Computed values

[DFT-r2SCAN] MgHfSiO5 in #9: theoretical Eg^dir = 5.199 eV
[DFT-PBEsol] VReS3Te in P3m1: near-Fermi-level density of states (DOS, window half-width ≈ 0.2 eV) = 0.756 states/eV per atom
[LDA+SOC] MgY2Cu in #99: theoretical energy gap = 0.0 eV
[DFT-r2SCAN] W2RuPt in Pmmm: formation enthalpy = -0.1 eV per atom
[DFT-HSE06] Al2Ga2P2BiSb in Pmm2: lowest ω_opt(Γ) (< 0 if imaginary) = 53.84 1/cm
[DFT-PBEsol] RbSrAs in P4/nmm: bulk modulus B = 19 GPa
[HSE12s] cuprite (Cu2O), +0.75% uniaxial deformation along [111]: theoretical energy gap = 2.3 eV; vs experimental value: unstrained Cu2O (cubic, Pn-3m): band gap 2.17 eV (298 K)
[DFT-HSE06] TiIrRhIn in #119 (remark: without LO-TO splitting): highest optical phonon frequency at Γ = 247 1/cm